Simulation summary

Pt (space group Fm-3m), adsorbed H* on the (111) facet, step adsorption of H on unreconstructed Pt(557), A steps ({100} microfacets), 13.6 Å wide terraces, 1 H per 8.3 Å of step, binding to 2 Pt in the edge row by r2SCAN+rVV10 on rescaled PBEsol geometries (remark: not checked against measurements; a single point with large forces left, so relaxing it would change the energy) → energy relative to the most stable terrace site -0.16 eV
Cu (space group Fm-3m), adsorbed F* on the (111) facet, F* on the hcp site in the middle of the terrace (CN = 3 to terrace Cu), one adsorbate per 7.6 Å step length, non-reconstructed (332) vicinal slab, 11.7 Å terraces, close-packed B-step with a triangular microfacet by r2SCAN+rVV10 on rescaled PBEsol geometries (remark: not checked against measurements) → energy relative to the most stable terrace site 0.05 eV